First-principles data

Calculations on Al3Ir2Rh [#123] (on the lattice of RhNi2Al3) with M06-SX yield a calculated E_g of 0.00 eV.

With QSGW, we obtain for ordered Mg0.5Zn0.5O [#115] (at 1.5 GPa) a calculated E_g of 5.61 eV. Experimentally, Mg0.5Zn0.5O (alloy) has a band gap of 4.5 eV (film, metastable solid solution).

With DSH+SOC, we obtain for Al2S2BrI [#25] a calculated E_g of 3.28 eV.

With HSE06, we obtain for Mg2Mn5Se2Te5 [R3m] (remark: not the ground state) a calculated E_g of 1.36 eV.